Calculated properties

crystal  symmetry  case  theory  remark  result
a-Si₃N₄ with 4.3 NH₂/nm² and 4.3 NH/nm²  -  reaction N-H* + Ru(cymene)(chd) → N-Ru(cymene)(chd·H)* (Ru(cymene)(chd) = (1,3-cyclohexadiene)(p-cymene)ruthenium), simulation cell cross-section 1.16 nm²  ωB97M-V//r2SCAN+rVV10  not checked against measurements; its edge-sharing tetrahedra may be unusually reactive; one patch of a glass that a learned potential made; the slab has a lower form  reaction energy before product desorption, relative to the separated reactants -0.03 eV
gaseous ZnEt(iPr)  -  name: ethyl(isopropyl)zinc  ωB97M-V without VV10//ωB97X-D3(BJ)  not checked against measurements  mean electronic polarisability at zero frequency 13.6 Å^3
beta-Ga2O3  C2/m  Ta on Ga's site, octahedral Ga site, charge +2, no free-carrier scattering, 1e20 defects/cm³, averaged over directions  PBEsol (partly with r2SCAN force constants) + T-matrix and Boltzmann transport  the same calculation in r2SCAN missed its lab check on dopants that give free carriers; the defect's scattering is probably a little low  κL (300 K, defect IFC perturbation only) 14.2 W/m-K
amorphous InGaZnO4  -  In atom (bonded to 5 O; 3.89 Å from the defect) at an O vacancy holding one H (charge -1; as H on metal; the missing O was bonded to 1 In, 2 Ga and 1 Zn; nearest metals Ga at 1.8 Å, Ga at 2.1 Å, In at 2.3 Å, Zn at 2.4 Å and In at 3.7 Å)  DFT (r2SCAN)  not checked against measurements; a learned potential made the glass; metals trap two of the electrons, and in HSE06 such forms are almost never as stable as charge +1; without the cell's charged background, about 0.2 eV higher per unit of positive charge; with the core hole its sign may differ  initial-state ΔBE(In 1s) vs. the In mean in the defect-free film 0.40 eV; In 1s binding energy shift without final-state effects, relative to the same atom in the absence of the defect 0.07 eV
amorphous WO3 with 4.1 OH per nm² (a model of tungsten's native oxide)  -  reaction hexyne → C6H9* + H* (by C-H scission; hexyne = 3-hexyne), 1.46 nm² cell  r2SCAN+rVV10  not checked against measurements; one patch of a glass that a learned potential made  reaction energy before product desorption, relative to the separated reactants 0.55 eV
bare RuAl(110)  -  Cl atom (bonded to W, and to Al and 2 Ru of the surface) of intact adsorbed WCl6, coverage 1.00 per nm²  r2SCAN+rVV10  at best metastable, as a reacted form is lower  internuclear distance of the chlorine-tungsten bond 2.51 Å; bond length between adsorbate Cl and surface Al 2.54 Å; bond length between adsorbate Cl and surface Ru 2.58 Å; z − z(top heavy atom of the adsorbate-free surface) 2.0 Å
hydrogen interstitial (H_i) in a-In-Ga-Zn-O with In:Ga:Zn = 1:2:1  -  charge -1, H coordinated by Ga at 1.58 Å and Zn at 2.03 Å, nearest-neighbour O of H at 2.44 Å  DFT (r2SCAN)  a learned potential made the glass; this method's wavenumbers just missed their lab check  highest-frequency H vibrational mode (harmonic) 1812 cm⁻¹; q_Bader(H) -0.41 e
α-cristobalite SiO₂(101) slab terminated by 2.4 Me3SiO and 2.4 OH groups per nm² of surface  -  N atom (in C2H6N; bonded to 2 C, and to C of the surface) of reacted Sn(NMe2)4 (split into C4H12N2Sn (with no bond to the surface), C2H6N (on Si) and C3H9N (with CH3 from the slab, with no bond to the surface)), at a coverage of 0.61/nm²  PBEsol ΔSCF on r2SCAN+rVV10 geometries  its lab check passed, but had no case like this; one of several forms of this termination; other products may be lower  N 1s core ionization energy (relative to the vacuum level of the surface with no adsorbate, calibrated using one experimental peak) 404.55 eV
formation of Mo(HF)NF* from Mo(NH)F₂* on the Mo/N-terminated (001) surface of β-Mo₂N  -  -  harmonic transition-state theory on rev-vdW-DF2  this method missed its lab check on barriers; no saddle, and the path may rise further  base-10 logarithm of the forward reaction rate constant in s⁻¹ at 200 °C -4.6; base-10 logarithm of the forward reaction rate constant in s⁻¹ at 300 °C -1.3; base-10 logarithm of the forward reaction rate constant in s⁻¹ at 400 °C 1.0
amorphous HfO₂ with 6.7 OH per 100 Å² of surface  -  reaction O-H* + HfCp2Cl2 → O-Hf(C5H5)Cl2* + CpH (HfCp2Cl2 = dichlorobis(cyclopentadienyl)hafnium) at a full inhibitor layer of aniline (bound by aniline + OH* → C6H6N* + H2O; 4.2 per nm²), less one molecule per cell,, 1.19 nm² periodic slab, gas held at 10 Pa  transition-state theory on rev-vdW-DF2//r2SCAN+rVV10  not checked against measurements; from a constrained structure, not a true saddle; one patch of a glass that a learned potential made; with estimated vibrations  log10 k_fwd (k_fwd in s⁻¹, adsorbed reactant) at 250 °C -11.9
Ru  P6₃/mmc, #194  Bᵢ center  LAK + defect scattering theory  -  Δρ0,avg/c in the dilute limit 2.85 μΩ cm per at.%
clean (110) surface of molybdenum  -  reaction OctPO3H2 → C8H18O3P* + H* (by O-H scission; OctPO3H2 = octylphosphonic acid), simulation cell cross-section 1.54 nm²  r2SCAN+rVV10  crowded by its periodic images  dTS(O–H) of the bond cleaved in the reaction 1.22 Å; minimum possible magnitude of the transition state's imaginary frequency 1120 cm⁻¹; ZPE(TS) − ZPE(separated reactants) -0.25 eV
Si(100)-(2×1), with one H on each dimer atom  -  recoil ejection of H from the surface, kick along the outward normal to the H atom, which has 1 H-Si bond to the surface and is outermost, 1.18 nm² cell at 0 K  PBEsol on r2SCAN geometries  the same calculation in r2SCAN missed its lab check on differences between elements' cohesive energies  unrelaxed removal energy of neutral H (all atoms fixed) 3.51 eV
C49 HfSi₂  Cmcm, #63  orientation-averaged, single crystal, diffuse surface scattering (p = 0)  RPBE + a Boltzmann size-effect model  not checked against measurements; its bulk resistivity comes from a calculation that missed its lab check  295 K resistivity of a square nanowire, 5 nm × 5 nm cross-section 75.5 μΩ·cm; 295 K resistivity of a square nanowire, 10 nm × 10 nm cross-section 49.1 μΩ·cm; 295 K resistivity of a square nanowire, 20 nm × 20 nm cross-section 35.7 μΩ·cm; 295 K resistivity of a square nanowire, 50 nm × 50 nm cross-section 27.8 μΩ·cm
tetragonal (P42/nmc) ZrO2 with Gd on 6.25% of the cation sites and compensating vacancies on 1.56% of the O sites  -  clamped to the polar phase's (111) plane at +1% biaxial strain, in its own lowest orientation, one quasi-random Zr30Gd2O63 cell  DFT (r2SCAN)  the same calculation in r2SCAN+rVV10 missed its lab check; the tetragonal cell has distorted in this method  energy referenced to the polar Pca21 film 1.3 meV per formula unit
(111)-oriented SrTiO₃/CaTiO₃ perovskite superlattice  -  3 and 1 cation planes in turn, stress-free, space group R3, pseudocubic axes a ≤ b ≤ c  DFT (PBEsol)  not checked against measurements  unit-cell edge length a 3.877 Å; lattice parameter b 3.877 Å; c-axis lattice constant 3.877 Å; V/Z 58.29 Å^3; mean interoctahedral B–X–B bond angle 164.9 °
gaseous AlMe(PH3)  -  name: methyl(phosphine)aluminium  binary-encounter-Bethe (BEB) theory on Hartree-Fock orbitals with an ωB97M-V threshold  not checked against measurements  Maxwellian-averaged ionization rate coefficient at an electron temperature of 2 eV 1.5e-15 m³/s; Maxwellian-averaged ionization rate coefficient at an electron temperature of 3 eV 7.2e-15 m³/s; Maxwellian-averaged ionization rate coefficient at an electron temperature of 5 eV 3.1e-14 m³/s; Maxwellian-averaged ionization rate coefficient at an electron temperature of 10 eV 1.2e-13 m³/s
the Mo adatom on Mo/Si-terminated A15 Mo3Si(211)  -  ideal cut, lowest-energy termination  DFT (r2SCAN)  this method missed its lab check on pure metals' adatoms; this ideal face wouldn't be stable in equilibrium  hopping barrier along [011̄] 1.77 eV; effective diffusion barrier along [011̄], formation energy plus migration barrier, stoichiometric crystal at 300 °C 2.64 eV; migration energy barrier transverse to [011̄] 1.45 eV; Arrhenius activation energy for diffusion (formation + migration) at right angles to [011̄], stoichiometric material at 300 °C 2.32 eV; hopping barrier across [011̄] measured from the deepest metastable state on the hop path 0.78 eV
Ir₃Si  I4/mcm, #140  relaxed using the r2SCAN functional  DFT (r2SCAN)  -  specific Sharvin conductance, (001) plane 0.399 ×10¹⁵ S/m²; specific Sharvin conductance, (100) plane 0.387 ×10¹⁵ S/m²; specific Sharvin conductance, (110) plane 0.391 ×10¹⁵ S/m²; specific Sharvin conductance, (101) plane 0.398 ×10¹⁵ S/m²; specific Sharvin conductance, (111) plane 0.401 ×10¹⁵ S/m²
N on O's site in amorphous Ga-Zn oxide (Ga:Zn = 2:1)  -  charge +1, as N bonded to an O, with O bonded to Ga at 1.98 Å, Zn at 2.13 Å, and N bonded to Ga at 1.89 Å, Ga at 1.91 Å, Zn at 2.34 Å  DFT (r2SCAN)  a learned potential made the glass  d(O–N) 1.530 Å; ω_max of the defect (harmonic, host fixed) 801 cm⁻¹; Bader partial charge on that oxygen -0.92 e; Bader partial charge on that nitrogen -0.94 e
Si dangling bond with mixed back-bonding (two C, one N) near nitrided-SiO₂-covered 4H-SiC(112̄0)  -  0.7 Å deep in the 4H-SiC, measured from interface 2  HISS  one site in one model; the same calculation in HSE06 failed its lab check  spacing of the (q/q−1) and (q+1/q) charge transition levels, U_eff = ε(q/q−1) − ε(q+1/q), at q = 0 1.57 eV
indium zinc oxide (amorphous, 1 In per 1 Zn)  -  In atom (neighbours O at 2.00, 2.13, 2.25 and 2.32 Å; H at 1.80 and 2.36 Å; nearest metal Zn at 2.96 Å; 1.8 Å from the defect) at an O vacancy holding two H (charge 0; as two H on metals; the missing O was bonded to 4 In; nearest metals In at 2.1 Å, In at 2.2 Å, In at 2.2 Å, In at 2.3 Å and Zn at 3.5 Å)  LAK ΔSCF on r2SCAN geometries  not checked against measurements; a learned potential made the glass  In 3d binding energy relative to the average for indium in the defect-free film 0.00 eV
anatase TiO2 with 2 In for Ti and 1 O vacancy in 24 formula units  -  lowest arrangement found, stress-free, space group Pmm2, the ideal anatase cell's axes a ≤ b  DFT (LDA)  the same calculation in r2SCAN+rVV10 missed its lab check  soft-mode frequency along the a axis 114 cm⁻¹; soft TO mode frequency for E ∥ b 252 cm⁻¹; ω_soft (E ∥ c) 312 cm⁻¹; relative weight of the soft mode in the phonon part of the permittivity (E ∥ a) 0.21; soft-mode dielectric strength normalised to the sum over all polar phonons (E ∥ b) 0.45; proportion of the ionic dielectric response along c arising from the soft phonon 0.12
reaction Al(EtCp)(CH3)2* → Al(EtCp)(CH3)* + CH3* on Al/Ir-terminated IrAl(110)  -  -  r2SCAN+rVV10//rev-vdW-DF2  this method puts whole depositions too far uphill  reaction energy E_rxn, non-interacting separate adsorbates -0.24 eV
gas-phase reaction Bi(OMe)3 → Bi(OMe)2 + OMe  -  -  ωB97M-V//PBE0-D3(BJ)  not checked against measurements  bond-breaking enthalpy at 298 K 266.0 kJ mol⁻¹; ΔrG (298 K, 1 bar) 211 kJ mol⁻¹; ΔrG (500 K, 1 bar) 175 kJ mol⁻¹; ΔrG (700 K, 1 bar) 139 kJ mol⁻¹
fcc Ir(111) surface with one S adatom per surface cell  -  surface area per cell: 102 Å²  PBEsol + Boltzmann transport  the same calculation in r2SCAN missed its lab check  non-specularity 1 − p of electron scattering (0 if specular) 0.728; surface-scattering contribution to the resistivity–thickness product per surface, thick-film limit 4.28 μΩ cm nm; σd (diffuse scattering, per defect) 19.7 Å²; ρt (defective) − ρt (clean), scaled to an areal defect density of 1 nm⁻² 1.16 μΩ cm nm
NiSi  Pnma  free-standing 1.11 nm thick (001) film, 16 atomic layers, both faces Si-terminated and cut 0.59 Å above the next Ni layer  RPBE on rescaled r2SCAN geometries  not checked against measurements  excess energy with respect to bulk at 0 K 0.229 eV atom⁻¹; (E − E_bulk)/A at 0 K (A the nominal surface area) 1.66 J m-2
a 4-atom W cluster on bare α-Al2O3(0001)  -  lowest flat-lying form  r2SCAN+rVV10  the flat form isn't level  min. d(W–W), intracluster 2.35 Å; shortest interatomic distance to O in the surface 2.23 Å; Σq_Bader over the cluster atoms 0.36 e; net spin magnetization of the cluster by Hirshfeld partitioning 0.3 Bohr magnetons; cluster–support adhesion energy, E_adh (gas-phase cluster fixed in the adsorbed geometry as reference, positive for binding) 6.54 eV
reaction cyclo[CH(SiCl)CHCHCHCH]* → cyclo[CH(Si)CHCHCHCH]* + Cl* on Si-terminated C49-TiSi2(021) (axes a < c < b)  -  -  RPBE//rev-vdW-DF2  not checked against measurements  reaction energy E_rxn, non-interacting separate adsorbates -0.44 eV
non-crystalline In–Ga–Zn oxide with [In]:[Ga]:[Zn] = 2:1:1  -  O atom (bonded to 3 In and 1 Zn; 3.05 Å from the defect) at interstitial H (charge +1; as a hydroxyl; nearest metals Zn at 2.5 Å, In at 2.6 Å, In at 2.7 Å, In at 2.9 Å and In at 3.2 Å)  DFT (r2SCAN)  such values missed their lab check; a learned potential made the glass  ¹⁷O quadrupolar coupling constant C_Q -2.28 MHz; quadrupolar asymmetry parameter ηQ 0.58
Pca2₁ Hf₀.₅Zr₀.₅O₂ with 6.25% Er on cation sites, compensated by vacancies on 1.56% of O sites  -  (001) film, equibiaxial strain -2%, one SQS realization, cell contents Hf₁₅Zr₁₅Er₂O₆₃  DFT (r2SCAN)  not checked against measurements  orientationally averaged static dielectric constant, clamped cell 22.0; film k value (static, out-of-plane, fixed strain) 24.4; direction-averaged optical permittivity 4.81; clamped static relative permittivity along a (long axis) 19.0; b-axis static k value at fixed strain 22.5; κ along the polar axis c (static, fixed strain) 24.4
wurtzite GaN with Li on 4.17% of the cation sites and Nb on 4.17% of the cation sites  -  stress-free, one quasi-random Ga44Li2Nb2N48 cell  DFT (r2SCAN)  not checked against measurements  basal-plane static dielectric constant at fixed strain 10.26; static dielectric constant along c at fixed strain 11.72